{"formula": "AlSe₂", "sg": "P6₃/mmc", "xc": "OFR2", "remark": "doubtful: it includes the strain energy of another functional's geometry", "energy relative to the P1 structure [meV/atom]": 195.0}
{"formula": "TeS", "sg": "P6₃/mmc", "xc": "WC", "remark": "doubtful: it includes the strain energy of another functional's geometry", "energy relative to the P1 structure [meV/atom]": 222.0}